Simulation summary

PbSi3CGe3 (R3m) (at 1.5 GPa) was studied in DFT (PBE), where its mean density of states in a window of roughly ±0.2 eV centred on EF equals 0.275 states/eV per atom.
PtNi3SiGe3 (Pm) (-0.8% biaxial strain in the (001) plane) was studied in MS2, where its mean density of states in a window of roughly ±0.2 eV centred on EF equals 0.314 states/eV per atom.
MnPtNi6 (P4/mmm) was studied in DFT (PBEsol), where its mean density of states in a window of roughly ±0.2 eV centred on EF equals 1.564 states/eV per atom, its degree of spin polarisation around EF equals -32.09 % and its largest local spin magnetic moment μ_spin equals 3.097 μB.
Within DFT (PBEsol), TaVC2 (P4/mmm) is found to have a mean density of states in a window of roughly ±0.2 eV centred on EF of 0.506 states/eV per atom and an average Fermi velocity of 5.170 10⁵ m/s.
ZrTiSi2 (Pmc21) (-2.4% biaxial strain in the (001) plane) was studied in DFT (PBEsol), where its mean density of states in a window of roughly ±0.2 eV centred on EF equals 0.301 states/eV per atom, its strain energy per atom equals 17.06 meV per atom and its half-trace of the in-plane stress tensor (compression negative) equals -7.100 GPa.
CoCu (P-6m2) (-1.6% biaxial strain in the (11-20) plane) was studied in DFT-LDA, where its mean density of states in a window of roughly ±0.2 eV centred on EF equals 1.194 states/eV per atom, its average Fermi velocity equals 2.763 10⁵ m/s, its degree of spin polarisation around EF equals -65.57 % and its largest local spin magnetic moment μ_spin equals 1.414 μB.
Within DFT (PBE), L12 ScAl3 (Pm-3m) (at 4 GPa) is found to have a mean density of states in a window of roughly ±0.2 eV centred on EF of 0.318 states/eV per atom, an average Fermi velocity of 7.345 10⁵ m/s, an orientationally averaged unscreened plasma frequency of 5.812 eV and an orientationally averaged ρλ figure of merit of 12.99 10⁻¹⁶ Ω m².
Within DFT-LDA, TiS2 (P-3m1) (remark: doubtful) is found to have a mean density of states in a window of roughly ±0.2 eV centred on EF of 0.215 states/eV per atom.